Calculated properties

1. polar orthorhombic (Pca21) HfO2, (111) film at -2% biaxial strain, uniform polarization reversal through the tetragonal structure: DFT (LDA) (remark: the same calculation in r2SCAN+rVV10 missed its lab check; real films switch at far lower fields) intrinsic coercive field for forward switching, from the steepest slope of the energy path 16.5 MV/cm, intrinsic coercive field from the maximum slope of the switching path, backward 16.4 MV/cm
2. wurtzite Al0.75Sc0.25N with Zn on 2.08% of the cation sites and Si on 2.08% of the cation sites, stress-free, one quasi-random Al34Sc12SiZnN48 cell, uniform polarization reversal through the layered hexagonal structure: r2SCAN+rVV10 (remark: this method missed its lab check; real films switch at far lower fields) intrinsic coercive field for forward switching, from the steepest slope of the energy path 18.0 MV/cm, intrinsic coercive field from the maximum slope of the switching path, backward 17.1 MV/cm
3. polar orthorhombic (Pca21) ZrO2 with Nd on 6.25% of the cation sites and compensating vacancies on 1.56% of the O sites, stress-free, one quasi-random Zr30Nd2O63 cell, uniform polarization reversal with the polar and spacer layers swapping roles: DFT-PBEsol (remark: the same calculation in r2SCAN+rVV10 missed its lab check; real films switch at far lower fields) intrinsic coercive field for forward switching, from the steepest slope of the energy path 7.9 MV/cm, intrinsic coercive field from the maximum slope of the switching path, backward 3.7 MV/cm
4. polar orthorhombic (Pca21) HfO2 with Y on 3.12% of the cation sites, Gd on 3.12% of the cation sites and compensating vacancies on 1.56% of the O sites, stress-free, one quasi-random Hf30YGdO63 cell, uniform polarization reversal through the tetragonal structure: DFT-r2SCAN (remark: the same calculation in r2SCAN+rVV10 missed its lab check; the tetragonal structure is distorted; real films switch at far lower fields) intrinsic coercive field for forward switching, from the steepest slope of the energy path 15.6 MV/cm, intrinsic coercive field from the maximum slope of the switching path, backward 11.8 MV/cm